First-principles data

When tetragonal B2 Fe1 V2 [P4/mbm, No. 127] (transition: Néel) is calculated with r2SCAN disordered spins, the mean-field Néel temperature T_N from disordered spin configurations is 331 K.
When cubic uranium trialuminide (UAl3) [Pm-3m, No. 221] (transition: Néel) is calculated with r2SCAN disordered spins, the mean-field Néel temperature T_N from disordered spin configurations is 522 K.
When monoclinic Al2 Fe3 Ge1 [C2/m, No. 12] (transition: Néel) is calculated with r2SCAN disordered spins, the mean-field Néel temperature T_N from disordered spin configurations is 754 K.
We ran r2SCAN disordered spins on cubic Fe1 Ir3 [Pm-3m, No. 221] (transition: Néel) and found that its mean-field Néel temperature T_N from disordered spin configurations is 473 K.